Computed values

reactant complex of the gas-phase oxidative addition NbHCp2 + Si2H6 → NbH(SiH3)2Cp2, in the S = 1 spin state
functional: ωB97X-D3(BJ)
entropy at 298 K and 1 bar relative to the separated reactants: -140.4 J/(mol K)
total Hirshfeld charge on the first reactant's atoms: 0.06 e
net spin population on the first reactant's atoms: 1.93

product complex of the gas-phase abstraction Co(tmeda)Cl2 + OH → Co(CH3N(CH2)CH2CH2N(CH3)CH3)Cl2 + H2O, triplet; tmeda: tetramethylethylenediamine
functional: ωB97X-D3(BJ)
remark: spin-contaminated
entropy at 298 K and 1 bar relative to the separated reactants: -148.9 J/(mol K)
Co-O distance (additional bond between the two reactants): 2.43 Å
Co-O Mayer bond order (additional bond between the two reactants): 0.25
total Hirshfeld charge on the first reactant's atoms: 0.12 e
net spin population on the first reactant's atoms: 1.97

reactant complex of the gas-phase oxidative addition Rh(acac) + Cl2 → Rh(acac)Cl2, triplet; acac: acetylacetonate
functional: ωB97X-D3(BJ)
remark: a ground state's spin is unsure
entropy at 298 K and 1 bar relative to the separated reactants: -136.4 J/(mol K)

the reactant complex of the gas-phase abstraction Ni(tmeda)Cl2 + O → Ni(CH3N(CH2)CH2CH2N(CH3)CH3)Cl2 + OH, triplet; tmeda: tetramethylethylenediamine
functional: ωB97X-D3(BJ)
remark: spin-contaminated
entropy at 298 K and 1 bar relative to the separated reactants: -150.0 J/(mol K)
Ni-O distance (additional bond between the two reactants): 1.73 Å
Ni-O Mayer bond order (additional bond between the two reactants): 1.06
total Hirshfeld charge on the first reactant's atoms: 0.21 e
net spin population on the first reactant's atoms: 1.08

reactant complex of the gas-phase ligand exchange MoCp2Cl2 + BH3 → MoHCp2Cl + BH2Cl, calculated as a singlet
functional: ωB97X-D3(BJ)
entropy at 298 K and 1 bar relative to the separated reactants: -154.0 J/(mol K)
total Hirshfeld charge on the first reactant's atoms: 0.40 e

product complex of the gas-phase ligand exchange InCl3 + Al(N(CH3)2)3 → In(N(CH3)2)Cl2 + Al(N(CH3)2)2Cl, calculated as a singlet
functional: ωB97X-D3(BJ)
entropy at 298 K and 1 bar relative to the separated reactants: -200.0 J/(mol K)
In-N distance (additional bond between the two reactants): 2.17 Å
In-N Mayer bond order (additional bond between the two reactants): 0.53
total Hirshfeld charge on the first reactant's atoms: -0.20 e

intermediate of the gas-phase protolysis Ru(C2H5)Cp(CO)2 + H2O2 → Ru(OOH)Cp(CO)2 + C2H6, singlet, in which the incoming O or N is bound to a CO's carbon
functional: ωB97X-D3(BJ)
entropy at 298 K and 1 bar relative to the separated reactants: -156.2 J/(mol K)
C-O distance (additional bond between the two reactants): 1.37 Å
C-O Mayer bond order (additional bond between the two reactants): 0.94
total Hirshfeld charge on the first reactant's atoms: 0.06 e

the product complex of the gas-phase ligand exchange Ti(CH3)3F + Al(CH3)3 → Ti(CH3)4 + Al(CH3)2F, singlet
functional: ωB97X-D3(BJ)
entropy at 298 K and 1 bar relative to the separated reactants: -190.1 J/(mol K)
total Hirshfeld charge on the first reactant's atoms: 0.05 e